crystal, case, theory, remark, result
reaction of the HF₂⁻ anion with Hf(OH)₃–OHf(OH)₃ (model compound for HfO₂) that cleaves the Hf–O linkage in water, "no further explicit waters, etchant at 1 mol/L, a path on which the metal first binds the new group", LC-ωPBE-D3(BJ)/SMD//B3LYP-D4, "this method missed its lab check; in ωB97M-V/SMD it lies below a neighboring minimum, so is no barrier from that side; includes the metal's uptake of water; the metal may hold too few waters; with so few waters the separated reactants lie too high, so the etchant seems too reactive; forms with a further bridge, which can be much lower, were left out", "Gibbs energy of activation for TS1 measured from the separated reactants (Hf-F formation and H transfer, 25 °C) 10.7 kJ mol⁻¹"
the aqueous cleavage of the Si-O bond of Si(OH)3-OSi(OH)F2 (a cluster model of SiO2) by acid hydrolysis with H3O⁺, "3 further explicit waters, etchant at 1 mol/L, associative path", ωB97M-V/SMD//B3LYP-D4, "this method missed its lab check; in ωB97M-V/SMD it lies below a neighboring minimum, so is no barrier from that side; probably too high, as the hydronium must stay beside the bond", Gibbs free energy change at 25 °C from the separated reactants to transition state 1 (Si-O bond-forming step) 65.3 kJ mol⁻¹; ΔG(separated reactants → TS2) at 25 °C (H transfer) 82.1 kJ mol⁻¹; Gibbs free energy of TS3 (Si-O bond cleavage and H transfer) relative to the separated reactants at 25 °C 83.7 kJ mol⁻¹
aqueous cleavage of the Si-N bond of SiF3-NHSiH3 (a cluster model of silicon nitride) by water (helped by acetic acid), "1 M etchant, 3 more waters treated explicitly, associative channel", ωB97M-V/C-PCM//B3LYP-D4, "this method missed its lab check; no saddle was found, so a constrained structure stands in for it", Gibbs free energy change at 25 °C from the separated reactants to transition state 1 (Si-O bond-forming step) 32.3 kJ mol⁻¹; ΔG(isolated reactants → Si–N cleavage TS4) at 25 °C 1.9 kJ mol⁻¹
oxidative attack of aqueous HO₂⁻ on the Ge–Si bond of the GeHF₂–SiH₃ cluster model of SiGe, "with 3 extra water molecules treated explicitly, 1 mol L⁻¹ etchant, oxidation via a multistep mechanism", ωB97M-V/SMD//B3LYP-D4, "this method missed its lab check; no saddle was found, so a constrained structure stands in for it", Gibbs free energy change at 25 °C from the separated reactants to transition state 1 (Ge-O bond-forming step) 19.4 kJ mol⁻¹
P–O bond cleavage in PO(OH)₂-OPO(OH)₂ (a cluster model of phosphosilicate glass) by OH⁻ in aqueous solution, "reactants plus 3 explicit H2O, etchant conc. 1 M, dissociative mechanism", LC-ωPBE-D3(BJ)/SMD//B3LYP-D4, "this method missed its lab check; no saddle was found, so a constrained structure stands in for it; in ωB97M-V/SMD it lies below a neighboring minimum, so is no barrier from that side", "Gibbs energy of the first transition state relative to the separated reactants (P-O breaks and 3 H transfers, 25 °C) 5.1 kJ/mol; free energy of the second transition state (formation of the P–O bond) relative to the isolated reactants at 25 °C 8.1 kJ mol⁻¹"
the aqueous oxidation of the Ge-Si bond of Ge(SiH3)(OH)2-SiH3 (a cluster model of SiGe) by HO2⁻, "3 further explicit waters, etchant at 1 mol/L, multistep oxidation", DLPNO-CCSD(T)/CBS//B3LYP-D4 plus ωB97M-V/SMD solvation, "this method missed its lab check; no saddle was found, so a constrained structure stands in for it", Gibbs free energy change at 25 °C from the separated reactants to transition state 1 (Ge-O bond-forming step) 26.5 kJ mol⁻¹
"aq. H₂O₂ oxidation of In(OH)₂(H₂O)-PH₂ (In-P bond, InP cluster model)", "with 3 extra water molecules treated explicitly, 1 mol L⁻¹ etchant, oxidation via a multistep mechanism", ωB97M-V/SMD//B3LYP-D4, "this method missed its lab check; probably too high, as this functional overestimates saddles with a long O-O bond; includes the metal's uptake of water; the metal may hold too few waters", "Gibbs energy of the first transition state relative to the separated reactants (P-O forms, O-O breaks and 2 H transfers, 25 °C) 112.6 kJ/mol"
the aqueous cleavage of the Si-N bond of SiF3-NH2 (a cluster model of silicon nitride) by water, "3 further explicit waters, in pure water, associative path", ωB97M-V/SMD//B3LYP-D4, "this method missed its lab check; no saddle was found, so a constrained structure stands in for it", Gibbs free energy change at 25 °C from the separated reactants to transition state 1 (Si-O bond-forming step) 21.4 kJ mol⁻¹
aqueous germanium–hydrogen bond oxidation in the Ge(SiH₃)₂(OH)–H cluster model of SiGe with HO₂⁻ as the oxidizing agent, "with 3 extra water molecules treated explicitly, 1 mol L⁻¹ etchant, oxidation via a multistep mechanism", ωB97M-V/C-PCM//B3LYP-D4, "this method missed its lab check; no saddle was found, so a constrained structure stands in for it", Gibbs free energy change at 25 °C from the separated reactants to transition state 1 (Ge-O bond-forming step) 28.0 kJ mol⁻¹
aqueous silicon–hydrogen bond oxidation in the Si(GeH₃)F₂–H cluster model of SiGe with HO₂⁻ as the oxidizing agent, "with 3 extra water molecules treated explicitly, 1 mol L⁻¹ etchant, oxidation via a multistep mechanism", ωB97M-V/SMD//B3LYP-D4, "this method missed its lab check; no saddle was found, so a constrained structure stands in for it", Gibbs free energy change at 25 °C from the separated reactants to transition state 1 (Si-O bond-forming step) 25.7 kJ mol⁻¹
F⁻-induced Si–Si bond scission in the silicon model cluster Si(SiH₃)₂F–SiH₃ in water, "1 M etchant, 3 more waters treated explicitly, associative channel", r²SCAN-D4/SMD//B3LYP-D4, "this method missed its lab check; no saddle was found, so a constrained structure stands in for it", Gibbs free energy change at 25 °C from the separated reactants to transition state 1 (Si-F bond-forming step) 32.7 kJ mol⁻¹; ΔG(separated reactants → TS2) for Si–Si bond cleavage at 25 °C 71.3 kJ mol⁻¹
aqueous cleavage of the B-O bond of [B(OH)F2-OSiH3]⁻ (a cluster model of borosilicate glass) by water, "3 further explicit waters, in pure water, dissociative path", ωB97M-V/SMD//B3LYP-D4, "this method missed its lab check; no saddle was found, so a constrained structure stands in for it", "Gibbs energy of the first transition state relative to the separated reactants (B-O breaks, 25 °C) 108.3 kJ/mol"
aqueous cleavage of the Si-O bond of SiF2-O in the ring SiF2O(SiH2O)4 (a cluster model of SiO2) by OH⁻, "1 M etchant, 3 more waters treated explicitly, associative channel", PBE0-D3(BJ)/SMD//B3LYP-D4, "this method missed its lab check; no saddle was found, so a constrained structure stands in for it", "Gibbs energy of activation for TS1 measured from the separated reactants (Si-O formation and H transfer, 25 °C) 40.5 kJ mol⁻¹"
"aqueous cleavage of the Si-H bond of Si(OH)-H on an edge of a ten-atom cage cut from silicon and capped with H, as on a (100) face (a cluster model of silicon) by F⁻", "1 M etchant, 3 more waters treated explicitly, associative channel", ωB97M-V/C-PCM//B3LYP-D4, "this method missed its lab check; no saddle was found, so a constrained structure stands in for it", Gibbs free energy change at 25 °C from the separated reactants to transition state 1 (Si-F bond-forming step) 53.3 kJ mol⁻¹
the aqueous oxidation of the Si-Si bond of Si(OH)3-SiH3 (a cluster model of silicon) by H2O2, "3 further explicit waters, etchant at 1 mol/L, multistep oxidation", ωB97M-V/C-PCM//B3LYP-D4, "this method missed its lab check; in ωB97M-V/SMD it lies below a neighboring minimum, so is no barrier from that side", "Gibbs energy of activation for TS1 measured from the separated reactants (Si-O formation and H transfer, 25 °C) 71.9 kJ mol⁻¹; ΔG(separated reactants → TS2) at 25 °C (H transfer) 65.2 kJ mol⁻¹"
hydrolysis of Si(NHSiH₃)(OSiH₃)(OH)-NHSiH₃ (a SiON cluster model) at the Si-N bond by liquid water, "associative mechanism, in pure water, 3 extra water molecules treated explicitly", LC-ωPBE-D3(BJ)/SMD//B3LYP-D4, "this method missed its lab check; in ωB97M-V/SMD it lies below a neighboring minimum, so is no barrier from that side", G(TS1) − ΣG(isolated reactants) at 25 °C (Si–O bond formation and 2 H transfers) 82.4 kJ mol⁻¹; ΔG(separated reactants → TS2) at 25 °C (H transfer) 80.0 kJ mol⁻¹; Gibbs free energy change from the isolated reactants to transition state 3 (silicon–nitrogen bond scission) at 25 °C 28.9 kJ mol⁻¹